Within r2SCAN meta-GGA, Be on Ru's site at the top of the slip by 1/3[-12-10] on (10-10) in ruthenium in #194 (remark: not checked against measurements) is found to have a segregation energy (on the site nearest the fault plane, negative if bound) of -0.192 eV and a segregation energy (on the lowest site near the fault, negative if bound) of -0.592 eV.
Interstitial H at the stacking fault (4,1) on (0001) in silicon carbide in #186 (4H polytype, Zhdanov numbers counted towards the Si face, charge +1) was studied in r2SCAN (VASP) (remark: not checked against measurements; uncertain by about 0.005 eV from the potential step across the fault), where its segregation energy (on the lowest site in or beside the fault, negative if bound, from the side of the polar fault on which the guest's energy is lower) equals 0.003 eV.
Sb on N's site at the I2 stacking fault on (0001) in aluminum nitride in #186 (charge 0) was studied in r2SCAN meta-GGA (remark: not checked against measurements), where its segregation energy (on the site nearest the fault plane, negative if bound) equals -0.426 eV and its change in the fault energy per 1% of sites (estimated for a dilute random solution) equals 1.0 mJ/m².
Sc on Rh's site at the intrinsic stacking fault on (111) in Rh in Fm-3m was studied in RPBE on r2SCAN geometries (remark: not checked against measurements), where its segregation energy (on the site nearest the fault plane, negative if bound) equals -0.186 eV.
Ti on Ga's site at the intrinsic stacking fault on (111) in gallium phosphide in #216 (charge +1) was studied in PBEsol on rescaled r2SCAN geometries (VASP) (remark: not checked against measurements; uncertain by about 0.005 eV from the potential step across the fault), where its segregation energy (on the site nearest the fault plane, negative if bound, from the side of the polar fault on which the guest's energy is lower) equals -0.083 eV.
Cu on Mo's site at the coherent twin boundary on (112) in molybdenum in #229 was studied in RPBE on r2SCAN geometries (remark: not checked against measurements), where its segregation energy (on the site nearest the fault plane, negative if bound) equals -0.071 eV and its segregation energy (on the lowest site near the fault, negative if bound) equals -0.306 eV.
Ca on In's site at the coherent twin boundary on (111) in indium phosphide in #216 (a rotation twin, charge -1) was studied in HSE06 on r2SCAN geometries (VASP) (remark: not checked against measurements; uncertain by about 0.005 eV from the potential step across the fault), where its segregation energy (on the site nearest the fault plane, negative if bound, from the side of the polar fault on which the guest's energy is lower) equals -0.032 eV.
Mg on B's site at the coherent twin boundary on (111) in boron nitride in #216 (a rotation twin, charge -1) was studied in PBEsol on r2SCAN geometries (remark: not checked against measurements), where its segregation energy (on the site nearest the fault plane, negative if bound, from the side of the polar fault on which the guest's energy is lower) equals -0.123 eV and its segregation energy (on the lowest site near the fault, negative if bound, from the side of the polar fault on which the guest's energy is lower) equals -0.321 eV.
Within PBEsol on rescaled r2SCAN geometries (VASP), Os on Al's site at the intrinsic stacking fault on (111) in Al in Fm-3m (remark: not checked against measurements; the reference site may not be converged) is found to have a segregation energy (on the site nearest the fault plane, negative if bound) of 0.109 eV and a segregation energy (on the lowest site near the fault, negative if bound) of -0.095 eV.
Within r2SCAN meta-GGA, F on Si's site at the stacking fault on (110) in molybdenum disilicide in #139 (with a shift of 1/4[1-11]) (remark: not checked against measurements; a lower structure may be missing) is found to have a segregation energy (on the site nearest the fault plane, negative if bound) of 0.065 eV and a segregation energy (on the lowest site near the fault, negative if bound) of -0.027 eV.
Within BEEF-vdW on rescaled rev-vdW-DF2 geometries, substitutional W at a top-layer Ni site of the Ni-terminated δ-Ni2Si(100) surface (axes b < a < c) (remark: the same calculation in rev-vdW-DF2 missed its lab check on pure metals; run without spin, though it may be magnetic) is found to have a segregation energy (from the like site 4.4 Å deep, negative if this site is favored) of 1.10 eV.
Within HSE06 on r2SCAN geometries (VASP), Si on B's site at the coherent twin boundary on (111) in boron arsenide in #216 (a rotation twin, charge +1) (remark: not checked against measurements; uncertain by about 0.005 eV from the potential step across the fault) is found to have a segregation energy (on the site nearest the fault plane, negative if bound, from the side of the polar fault on which the guest's energy is lower) of -0.050 eV.